DFT results

- HNMe2 adsorbed on fluorinated bixbyite Y2O3(111), with 9.3 F per nm², coverage 0.52 per nm², intact: r2SCAN+rVV10 (remark: one of several forms of this termination) slab deformation energy 0.12 eV, adsorbate strain energy (distortion/interaction analysis) 0.02 eV, interaction energy of adsorbate and substrate frozen in their adsorbed geometries -1.31 eV, dispersion component of the adsorption energy from the nonlocal correlation functional -0.24 eV
- C2H4 adsorbate on hydroxylated monoclinic HfO2(-111) with surface densities of 2.3 nm⁻² terminal OH, 2.3 nm⁻² bridging OH and 2.3 nm⁻² H2O, coverage 0.76 per nm², intact: r2SCAN+rVV10 slab deformation energy 0.07 eV, adsorbate strain energy (distortion/interaction analysis) 0.00 eV, interaction energy of adsorbate and substrate frozen in their adsorbed geometries -0.53 eV, dispersion component of the adsorption energy from the nonlocal correlation functional -0.22 eV, adsorption ΔZPE 0.06 eV, highest harmonic wavenumber of the adsorbate 3230 cm^-1
- atomic Br adsorbed on bare monoclinic ZrO2(-111), coverage 0.75 per nm²: r2SCAN+rVV10 slab deformation energy 0.35 eV, interaction energy of adsorbate and substrate frozen in their adsorbed geometries -1.66 eV, dispersion component of the adsorption energy from the nonlocal correlation functional -0.20 eV, adsorption ΔZPE 0.02 eV, highest harmonic wavenumber of the adsorbate 138 cm^-1
- acetylacetone in its enol form on bare Ru(10-10), coverage 1.09 per nm², intact: r2SCAN+rVV10 slab deformation energy 0.41 eV, adsorbate strain energy (distortion/interaction analysis) 2.21 eV, interaction energy of adsorbate and substrate frozen in their adsorbed geometries -5.16 eV, dispersion component of the adsorption energy from the nonlocal correlation functional -0.78 eV
- trisilylamine adsorbed on fluorinated rutile TiO2(110), with 5.2 terminal F and 5.2 bridging F per nm², coverage 0.87 per nm², intact: r2SCAN+rVV10 (remark: the gap nearly closes, so it's sensitive to the cell and method; the surface is metastable, as it has a lower form; at best metastable, as a reacted form is lower in r2SCAN+rVV10) slab deformation energy 0.01 eV, adsorbate strain energy (distortion/interaction analysis) 0.04 eV, interaction energy of adsorbate and substrate frozen in their adsorbed geometries -0.47 eV, dispersion component of the adsorption energy from the nonlocal correlation functional -0.31 eV
- ZnEt2 adsorbed on fluorinated wurtzite ZnO(0001), with 5.6 bridging F per nm², coverage 0.92 per nm², intact: r2SCAN+rVV10 (remark: the slab has an unscreened polarization field; a bond of the surface opens) slab deformation energy 1.11 eV, adsorbate strain energy (distortion/interaction analysis) 1.12 eV, interaction energy of adsorbate and substrate frozen in their adsorbed geometries -4.01 eV, dispersion component of the adsorption energy from the nonlocal correlation functional -0.55 eV
- SiH3(NMe2) adsorbed on Ge(111), with one H on each top Ge atom, coverage 0.80 per nm², intact: r2SCAN+rVV10 slab deformation energy 0.00 eV, adsorbate strain energy (distortion/interaction analysis) 0.02 eV, interaction energy of adsorbate and substrate frozen in their adsorbed geometries -0.31 eV, dispersion component of the adsorption energy from the nonlocal correlation functional -0.23 eV
- trisilylamine adsorbed on bare β-Si3N4(0001), coverage 0.67 per nm², intact: r2SCAN+rVV10 (remark: the surface is metastable, as it has a lower form; at best metastable, as a reacted form is lower in r2SCAN+rVV10) slab deformation energy 0.34 eV, adsorbate strain energy (distortion/interaction analysis) 0.60 eV, interaction energy of adsorbate and substrate frozen in their adsorbed geometries -3.61 eV, dispersion component of the adsorption energy from the nonlocal correlation functional -0.53 eV
- HCOOH over fluorinated rutile SnO2(110) bearing F at 4.7 nm⁻² in terminal and 4.7 nm⁻² in bridging sites, coverage 0.78 per nm², intact: r2SCAN+rVV10 slab deformation energy 0.89 eV, adsorbate strain energy (distortion/interaction analysis) 0.21 eV, interaction energy of adsorbate and substrate frozen in their adsorbed geometries -1.84 eV, dispersion component of the adsorption energy from the nonlocal correlation functional -0.23 eV, adsorption ΔZPE 0.06 eV, highest harmonic wavenumber of the adsorbate 3262 cm^-1
- aniline adsorbed on AlN(10-10), with one NH2 on each top Al and one H on each top N, coverage 1.08 per nm², intact: r2SCAN+rVV10 slab deformation energy 0.07 eV, adsorbate strain energy (distortion/interaction analysis) 0.01 eV, interaction energy of adsorbate and substrate frozen in their adsorbed geometries -0.72 eV, dispersion component of the adsorption energy from the nonlocal correlation functional -0.31 eV
- MgCp2 adsorbed on bare cubic TaN(100), distorted, coverage 0.65 per nm², intact: r2SCAN+rVV10 (remark: partly dissociated, with a bond stretched by over 18%; the thin slab distorts; the surface is metastable, as it has a lower form) slab deformation energy 0.99 eV, adsorbate strain energy (distortion/interaction analysis) 4.51 eV, interaction energy of adsorbate and substrate frozen in their adsorbed geometries -7.54 eV, dispersion component of the adsorption energy from the nonlocal correlation functional -0.98 eV
- O3 adsorbed on GaN(10-10) with one OH on each top Ga and one H on each top N, coverage 1.01 per nm², intact: r2SCAN+rVV10 slab deformation energy 0.03 eV, adsorbate strain energy (distortion/interaction analysis) 0.01 eV, interaction energy of adsorbate and substrate frozen in their adsorbed geometries -0.53 eV, dispersion component of the adsorption energy from the nonlocal correlation functional -0.18 eV, adsorption ΔZPE 0.03 eV, highest harmonic wavenumber of the adsorbate 1196 cm^-1
- O3 adsorbed at the bare (110) facet of InAs, coverage 0.64 per nm², intact: r2SCAN+rVV10 (remark: at best metastable, as a reacted form is lower in r2SCAN+rVV10; a bond of the surface opens) slab deformation energy 1.96 eV, adsorbate strain energy (distortion/interaction analysis) 1.49 eV, interaction energy of adsorbate and substrate frozen in their adsorbed geometries -5.77 eV, dispersion component of the adsorption energy from the nonlocal correlation functional -0.14 eV, adsorption ΔZPE 0.02 eV, highest harmonic wavenumber of the adsorbate 842 cm^-1
- SiH3(NMe2) adsorbed on amorphous Ta2O5 with 4.7 OH per nm², coverage 0.79 per nm², intact: r2SCAN+rVV10 (remark: one small patch, and a learned potential made the glass; the surface is metastable, as it has a lower form) slab deformation energy 0.40 eV, adsorbate strain energy (distortion/interaction analysis) 0.25 eV, interaction energy of adsorbate and substrate frozen in their adsorbed geometries -1.94 eV, dispersion component of the adsorption energy from the nonlocal correlation functional -0.53 eV
- atomic N adsorbed on bare tetragonal SrTiO3(001), SrO-ended, coverage 0.83 per nm²: r2SCAN+rVV10 (remark: the real surface's reconstruction is left out; a bond of the surface opens) slab deformation energy 2.48 eV, interaction energy of adsorbate and substrate frozen in their adsorbed geometries -4.69 eV, dispersion component of the adsorption energy from the nonlocal correlation functional -0.07 eV, adsorption ΔZPE 0.09 eV, highest harmonic wavenumber of the adsorbate 1102 cm^-1